With LAK on r²SCAN geometries, we obtain for an O atom (of a hydroxyl; neighbours Zn at 1.93 Å (which has 4 O), Zn at 2.04 Å (4 O), In at 2.23 Å (6 O); H at 0.999 Å; 1.0 Å from the defect) at interstitial H (charge -1; as a hydroxyl; nearest metals Ga at 2.3 Å, Zn at 2.5 Å, Zn at 2.6 Å, In at 3.0 Å and Zn at 3.1 Å) in a-InGaZnO₄ (cooling rate 3 K/ps) (remark: such values missed their lab check; a learned potential made the glass; it may ionize in a larger cell; metals trap two of the electrons, and in HSE06 such forms are almost never as stable as charge +1) a quadrupole coupling C_Q of ¹⁷O of -4.66 MHz and a field-gradient asymmetry η of 0.22.